With r²SCAN, we obtain for AlCo4SiO8 [No. 216] a density of states within about 0.4 eV of the Fermi level of 0.407 states/eV per atom, a spin polarisation near the Fermi level of -99.97 % and a largest spin moment on one atom of 2.697 μB.

Calculations on scheelite-type ZrGeO4 (+2.4% isotropic strain within the (110) plane) with HSE06@PBE yield a calculated band gap of 5.75 eV.